Simulation summary

Calculations on cubic boron nitride (BN) in F4̄3m (tensile axis ∥ [111], all other σij = 0) with r²SCAN yield an ε_trans along [11̄0] at ε_axial = +10% of -0.7 %, an ε_trans along [11̄0] at ε_axial = +10.6% of -0.7 %, an ε_trans along [11̄0] at ε_axial = +11.2% of -0.8 % and an ε_trans along [11̄0] at ε_axial = +12.5% of -1.0 %. Calculations on gaseous GaMe3(NH3) (name: amminetrimethylgallium) with ωB97M-V without VV10//ωB97X-D3(BJ) yield a dipole moment of 4.32 D.